First-principles data

Q: What does transition-state theory on optB88-vdW//r2SCAN+rVV10 give for the reaction O-H* + Y(MeCp)3 → O-Y(MeCp)2* + MeCpH (Y(MeCp)3 = tris(methylcyclopentadienyl)yttrium) at a full inhibitor layer of aniline (bound by aniline + OH* → C6H6N* + H2O; 4.2 per nm²), less one molecule per cell, on a-HfO₂ slab with 6.7 surface OH per nm² (in-plane cell area 1.19 nm², pressure of the gas 10 Pa) (remark: not checked against measurements; a surface atom is drawn up, over an unknown barrier; an unconfirmed saddle; one patch of a glass that a learned potential made; with estimated vibrations)?
A: The log10 of the net turnover frequency in s⁻¹ at 150 °C, neglecting competing reactions is -14.8, the log10 of the net turnover frequency in s⁻¹ at 250 °C, neglecting competing reactions is -12.6 and the log10 of the net turnover frequency in s⁻¹ at 350 °C, neglecting competing reactions is -11.1.